Computed values

We ran r2SCAN on Li6ZnBr8 (Fm-3m) and found that its electron effective mass is 0.45 electron masses.
When AgC3O5N5 (P21/c, No. 14) is calculated with r²SCAN shifted to the HSE06 gap, the calculated onset above band gap is 0.09 eV, the onset of direct absorption at 10 per μm is 3.56 eV, the direct absorption at 589 nm is 0.00 per μm and the efficiency of an ideal solar cell 0.5 μm thick by direct absorption is 6.5 %.